## V2WTi (Fm-3m, #225), 3 GPa
SG4 results
lowest optical phonon at the zone centre (negative if imaginary): 188.7 cm⁻¹

## Cu5Al (Cmmm, #65)
MACE-MPA-0 (machine-learned potential) results
lowest optical phonon at the zone centre (negative if imaginary): 141.2 cm⁻¹

## Rb4Br2IClF4 (Amm2, #38)
r2SCAN results
lowest optical phonon at the zone centre (negative if imaginary): 38.63 cm⁻¹
mean electronic relative permittivity: 2.644
long-wavelength refractive index (mean over directions): 1.626

## C15 TaV2 (Fd-3m, #227), uniaxial ε_[110] = -3%, ε⊥ = 0
PBEsol results
lowest optical phonon at the zone centre (negative if imaginary): 162.8 cm⁻¹

## MoSi2-type Ti2Pd, (100) in-plane biaxial strain of -3%
r2SCAN results
lowest optical phonon at the zone centre (negative if imaginary): 157.9 cm⁻¹

## CaBi2ZrO6 (R3), at 6 GPa
PBEsol results
lowest optical phonon at the zone centre (negative if imaginary): 92.94 cm⁻¹
mean electronic relative permittivity: 5.941
long-wavelength refractive index (mean over directions): 2.437
birefringence (extraordinary less ordinary index): -0.092

## HfFe4Pd (F-43m, #216)
PBEsol results
lowest optical phonon at the zone centre (negative if imaginary): 141.0 cm⁻¹

## Hf2NbInC (P4/mmm)
r2SCAN results
lowest optical phonon at the zone centre (negative if imaginary): 99.36 cm⁻¹

## ScIr3 (Pm-3m, #221), lattice parameters set to TiIr3 values
HSEsol results
lowest optical phonon at the zone centre (negative if imaginary): 153.2 cm⁻¹

## In3AsSb2 (Imm2, #44)
PBEsol results
lowest optical phonon at the zone centre (negative if imaginary): 39.24 cm⁻¹
mean lattice thermal conductivity at 300 K: 10.13 W/(m K)
mean lattice thermal conductivity at 300 K with a single isotope of each element: 10.16 W/(m K)

## Zr2TaRu6Sn3 (Cmmm, #65)
PET-OMAD-S (machine-learned potential) results
lowest optical phonon at the zone centre (negative if imaginary): 102.0 cm⁻¹

## Rb2InBiI6 (R-3, #148), (11-20) in-plane biaxial strain of -2.4%
r2SCAN results
lowest optical phonon at the zone centre (negative if imaginary): 14.36 cm⁻¹